First-principles data

W3MoSe2Te6 in Pm, monoclinic (biaxially strained by -0.5% in the (001) plane) was studied in PBE+D3(BJ), where its N(E) within ~0.4 eV of EF equals 0.287 states/eV per atom, its strain energy Es equals 0.627 meV per atom and its mean in-plane stress (negative in compression) equals -0.827 GPa.

Within DFT-PBE, TaNbN2 in P321 (+1.5% uniaxial strain along [1-100]) is found to have a N(E) within ~0.4 eV of EF of 0.121 states/eV per atom.

Within DFT (LDA), rock-salt vanadium monoxide in Fm-3m, cubic (+3% biaxial strain in (110), no Poisson relaxation) is found to have a N(E) within ~0.4 eV of EF of 0.860 states/eV per atom and a largest local spin magnetic moment μ_spin of 1.546 μ_B.

Within r²SCAN+rVV10, TaMo3S8 in Imm2, orthorhombic is found to have a N(E) within ~0.4 eV of EF of 0.216 states/eV per atom.